[HISS] cubic C (space group #227), Sc at a substitutional site (Sc_C), N↑ − N↓ equivalent to 1 μB at q = 0 and 0 μB at q = -1 (remark: this method missed its lab check): (0/-) defect level above the top of the valence band = 2.31 eV, (0/-) defect level below the bottom of the conduction band = 3.71 eV
[PBEsol ΔSCF on r2SCAN+rVV10 geometries] InP(110) (clean surface), surface P atom (bonded to 3 In, and to F of the adsorbate; 0.5 Å below the adsorbate-free surface's top heavy atom) beside reacted SF6 (split into F3S (with no bond to the surface), 2 × F (on In) and F (on P)), at a coverage of 0.68/nm² (remark: its lab check passed, but had no case like this; other products may be lower): BE(P 2p3/2) relative to E_vac of the surface prior to adsorption (single-line experimental calibration) = 135.22 eV, E_B(P 2p3/2) − E_B(substrate P 2p3/2) = 1.71 eV
[PBEsol (partly with r2SCAN force constants) + T-matrix] sapphire (Al2O3), Cd-on-Al substitution (Cd_Al), defect charge of -1 (remark: not checked against measurements; the defect's scattering is probably a little low; a charged defect's resonance can depend on the cell's size): lowest resonance frequency in phonon scattering from the phase shifts, including broad resonances = 3.3 THz
[DFT-PBEsol] hydroxylated m-HfO2(-111) (2.3 terminal OH and 2.3 μ-OH per nm²), band of the Hf-O stretch of O bonded to Hf and Mo (mixed with the antisymmetric Hf-O stretch of O bonded to three Hf and Mo; Mo-O stretch of O bonded to three Hf and Mo; one mode per cell) at the reacting site after the step O-H* + MoO2Cl2 → O-MoO2Cl* + HCl, supercell cross-section 1.3 nm² (remark: such values missed their lab check in r2SCAN+rVV10; the product may have lower forms): harm. freq. = 494 cm⁻¹